Within PBEsol + Boltzmann transport, WNi4 [I4/m] (remark: the same calculation in r2SCAN missed its lab check) is found to have a phonon-limited resistivity at 373 K (along a) of 40.9 μΩ cm, a phonon-limited resistivity at 373 K (along c) of 25.0 μΩ cm and a phonon-limited resistivity at 373 K (averaged over directions) of 33.8 μΩ cm.
Within r²SCAN+SOC + Boltzmann transport, orthorhombic AlNi2Lu2 [No. 71] (remark: the same calculation in r2SCAN missed its lab check) is found to have a phonon-limited resistivity at 373 K (along a) of 13.9 μΩ cm, a phonon-limited resistivity at 373 K (along b) of 59.7 μΩ cm, a phonon-limited resistivity at 373 K (along c) of 30.1 μΩ cm and a phonon-limited resistivity at 373 K (averaged over directions) of 24.6 μΩ cm.